| Crystal | Space group | Case | Functional | Remark | Result |
|---|---|---|---|---|---|
| HF-induced Si–H bond breaking in the silicon model cluster Si(SiH3)3–H in water | - | microsolvated with 1 extra H2O, 1 mol·L⁻¹ etchant, adduct-free direct route | PBE0-D3(BJ)/SMD//B3LYP-D4 | this method missed its lab check; the change with temperature is unreliable | log₁₀(k_TST/s⁻¹) per bond (80 °C, [etchant] = 1 M) -10.5 |
| amorphous indium-zinc oxide (1:3 In:Zn) | - | O atom (bonded to 4 Zn at 1.89 to 2.21 Å), defect-free, melt-quenched sample 6 | r2SCAN with semicore states | such values missed their lab check; a learned potential made the glass | C_Q(¹⁷O) 3.08 MHz |
| (111) face of bare platinum | - | ordered monolayer of the phosphonic acid C12H27O3P (R-PO(OH)2 → RPO3H* + ½ H2, R = dodecyl), 1-molecule cell, 5 molecules/nm² | rev-vdW-DF2 | this kind of calculation missed its lab check; such tilts were far too large; includes a rearrangement of the surface | chain tilt θ_t away from the perpendicular to the surface 33 ° |
| monoclinic HfO2 | P21/c | La on Hf's site next to interstitial Li, charge +1, spin 1/2, about C1 symmetry, nucleus: O with 1 O at 2.13 Å and 4 Hf at 2.18 to 2.73 Å, with the most spin | HSE06 | - | isotropic hyperfine interaction with the oxygen-17 nucleus -70.8 MHz; anisotropic part b of the ¹⁷O hyperfine interaction (A∥ = a_iso + 2b) -95.5 MHz; ¹⁷O quadrupole coupling constant -9.23 MHz; η_Q 0.12; local spin population from Voronoi analysis 0.587 electrons; s-orbital spin population in the atom's PAW sphere 0.013 electrons |
| tetragonal HfSiO4 | I4_1/amd, tetragonal | Cu atom occupying a Hf lattice site (Cu_Hf), charge +1, spin 2, about C1 symmetry, nucleus: Cu with 5 O at 1.93 to 2.06 Å, part of the defect and with the most spin | HSE06 | not checked against measurements; a lower, rearranged state exists | copper-63 quadrupolar coupling constant 12.5 MHz; η_Q 0.65 |
| zinc-blende GaSb | - | Rh atom occupying a Ga lattice site (Rh_Ga), chemical potentials referenced to the elemental phases | HSE06 | an unsure finite-size correction; a lower state may be missing; a hybrid suits this metal reservoir poorly; not checked against measurements | E_form (E_F at midgap) 1.08 eV; favoured charge state with the Fermi energy at the middle of the band gap 0.00 e; energy of formation for net charge 0 with the electron chemical potential at the VBM 1.08 eV |
| slab model of the orthorhombic Pca21 Hf0.5Zr0.5O2 (111) surface (free-standing, 6 cation layers) | - | polar axis c, Hf and Zr in alternate planes, with 1 × (OH⁻ added on the positive face and H⁺ added on the negative face), doped with 2 Y for Hf and 1 O vacancy per 45 Å² cell, dopants in the outermost cation layer at the polarization's negative face | r2SCAN+rVV10 | not checked against measurements; includes a lasting rearrangement of the host | mean effective coordination number (ECoN) of Y 5.8; average nearest-neighbor bond length of Y 2.273 Å; ⟨q_Bader⟩ of Y 2.24 e; Y–Y NN distance 3.54 Å; closest Y-to-O-vacancy distance 1.86 Å; average bond vector change in regions remote from the dopants 0.00 Å |
| monoclinic ZrO2 | P2_1/c, monoclinic | Ag atom occupying a Zr lattice site (Ag_Zr), total spin moment of 0 μB in the +1 charge state and 1 μB in the 0 charge state | r²SCAN | the same atoms are lower as another defect; the spin is unsure; one charge is never the lowest (negative U); the carrier changes its orbital on the way; one vibration describes it poorly; the host also self-traps holes; from an extrapolated curve; such barriers missed their lab check, and real ones can be far lower | classical hole capture barrier at charge 0 from the configuration coordinate diagram 0.48 eV; Marcus-theory energy barrier to hole capture, initial charge 0 0.28 eV |
| bare (110)-oriented NiAl surface | - | ordered monolayer of the carboxylic acid C7H5F9O2 (R-COOH → RCOO* + ½ H2, R = 1H,1H,2H,2H-perfluorohexyl), 1-molecule cell, 2.89 molecules/nm² | optB88-vdW on rev-vdW-DF2 geometries | not checked against measurements; noisy by about 0.05 eV | bare-surface work function Φ_0 4.89 eV |
| Ge(OH)3-SiH3 + HF2⁻ + NH4⁺ reaction (aqueous, Ge-Si cleavage, SiGe cluster model) | - | associative reaction path, 1 M etchant as a preformed complex, 3 added explicit waters | LC-ωPBE-D3(BJ)/SMD//B3LYP-D4 | this method missed its lab check; the change with temperature is unreliable; ωB97M-V's barriers for Ge and SiGe are far above those from measured etch rates | decadic logarithm of the Eyring–Polanyi rate per bond in s⁻¹ at 80 °C with the pre-formed etchant complex at 1 mol dm⁻³ -14.8 |
| Si(OH)2-O Si-O bond of the ring Si(OH)2O(SiH2O) (a strained SiO2 cluster model) cleaved by HF with HCl in water | - | associative reaction path, 1 M etchant as a preformed complex, 3 added explicit waters | ωB97M-V/SMD//B3LYP-D4 | this method missed its lab check | ΔG‡ at 25 °C (maximum rise in G from the reactants or any prior minimum) 27.4 kJ mol⁻¹; decadic logarithm of the Eyring–Polanyi rate per bond in s⁻¹ at 25 °C with the pre-formed etchant complex at 1 mol dm⁻³ 8.0 |
| TS2 of the H2O2-mediated Ga-O bond cleavage in water for the Ga2O3 model cluster GaCl2(H2O)-OGa(OH)2(H2O), with no O-O cleavage in H2O2 | - | 3 further explicit waters, etchant at 1 mol/L, a path on which the metal first binds the new group; at this point: Ga-O breaks | ωB97M-V/SMD//B3LYP-D4 | - | Wiberg bond order (WBO) of the gallium–oxygen bond to the leaving group 0.15; IAO-derived charge of the gallium center 1.03 e; IAO charge q(O) of the leaving atom -0.83 e |
| HfZrO4 | Pc | interstitial O next to interstitial O, polar orthorhombic phase, Hf and Zr in alternate (001) planes, charge +2, at a 3-fold site of O, C1 symmetry, local vibrational mode: the 3rd highest of 3, mainly a stretch of O-O | r²SCAN | the structure may be metastable in r2SCAN | fraction of the mode's kinetic energy on one O atom 1.48 Å from the defect O atom 0.48; share of the mode's kinetic energy (on the O with the 3rd shortest nearest-neighbour distance of the defect's 3) 0.47 |
| aqueous-phase oxidation of SiH2(OH)-GeH3 (a model cluster for SiGe) with H2SO5 at the Si-Ge bond | - | +3 explicit H2O, [preassociated etchant] = 1 M, stepwise oxidation | LC-ωPBE-D3(BJ)/SMD//B3LYP-D4 | this method missed its lab check; a lower path may exist; ωB97M-V's barriers for Ge and SiGe are far above those from measured etch rates | ΔG‡ at 25 °C (maximum rise in G from the reactants or any prior minimum) 109.2 kJ mol⁻¹; decadic logarithm of the Eyring–Polanyi rate per bond in s⁻¹ at 25 °C with the pre-formed etchant complex at 1 mol dm⁻³ -6.3 |
| gaseous IrO2Br | - | name: bromodioxoiridium | binary-encounter-Bethe (BEB) theory on G0W0 levels//ωB97X-D3(BJ) | not checked against measurements | maximum total EI cross section 12.0 Å²; electron energy E_max at peak ionization cross section 80 eV |
| gas-phase ion-pair formation e⁻ + P(NEtMe)2(OH) → P(NEtMe)(OH)⁻ + NEtMe⁺ (rearranged) + e⁻ | - | - | B2GP-PLYP-D3(BJ)//ωB97X-D3(BJ) | not checked against measurements | thermodynamic threshold (T = 0 K) 7.71 eV |